Calculated properties

tetraboron carbide (space group Cm, no. 8), point defect P_C, Wyckoff 2a site, 6-fold coordinated by B, mean neighbour distance 1.74 Å / DD-RSH-CAM / shortest P–B bond length, q = +1 1.82 Å / magnitude of the P displacement from its lattice site for defect charge +1 0.12 Å / shortest P–B bond length, q = -1 1.80 Å / magnitude of the P displacement from its lattice site for defect charge -1 0.52 Å / shortest P–B bond length, q = -3 1.86 Å / magnitude of the P displacement from its lattice site for defect charge -3 0.68 Å